Computed values

Crystal & Space group & Theory & Result \\
\hline
VSe & P-6m2 & PBEsol & bulk modulus 152 GPa \\
ordered CdSn$_{0.5}$Ge$_{0.5}$Br$_4$ & P-1 & rVV10 & volume 31 Å³ per atom \\
TaZrN & P4/nmm & r2SCAN & lattice parameter along the a axis 3.339 Å; unit-cell edge length c 7.779 Å; volumetric mass density 10.96 g cm⁻³; mean nearest-neighbor separation 2.149 Å \\
Sc$_2$GeS & R-3m & SCAN & formation energy -1.5 eV/atom \\
ZnLiKS$_2$ & I-4m2 & LDA & formation energy -1.3 eV/atom \\
Y$_3$C & R-3c & LDA (VWN) & near-Fermi-level density of states (DOS, window half-width ≈ 0.2 eV) 1.444 states/eV per atom \\
InCdCrF$_6$ & P312 & LAK & average electron effective mass 1.50 mₑ \\
In$_4$GeS$_3$ & I4/mmm & HSE12 & theoretical band-gap energy 0.0 eV \\